DFT results

Within PBEsol on HSE06 geometries, substitutional As on the Ga site (AsGa) in monoclinic Ga2O3 (charge +1, spin 1/2, on the Ga site with 4 O at a mean 1.84 Å, about Cs symmetry, nucleus: Ga with 6 O at 1.93 to 2.07 Å, 3.35 Å from the atom with the most spin, mean of 2 alike) (remark: this charge is never the stable one) is found to have a ⁶⁹Ga nuclear quadrupole coupling eQV_zz/h of 10.7 MHz and a Voronoi spin population of the atom of 0.005 electrons.

Substitutional Ca on the Ga site adjacent to substitutional Sc on the Ga site (CaGa–ScGa) in α-GaN (charge 0, spin 1/2, about C1 symmetry, nucleus: Ga with 4 N at 1.92 to 1.99 Å, 1.99 Å from the atom with the most spin) was studied in HSE06, where its ⁶⁹Ga nuclear quadrupole coupling eQV_zz/h equals 26.6 MHz, its η_EFG equals 0.33, its Voronoi spin population of the atom equals -0.005 electrons, its site-projected net spin of s character (PAW sphere) equals -0.005 electrons, its spin-up minus spin-down p occupation in the atom's PAW sphere equals -0.011 electrons and its Nd↑ − Nd↓ in the atom's PAW sphere equals 0.009 electrons.